DFT results

According to r2SCAN meta-GGA, SrGa₇ (P4/mmm) has a density ρ of 5.62 g cm⁻³, an atomisation energy per atom of 2.80 eV/atom and a density of states at the Fermi energy of 0.404 per eV per atom.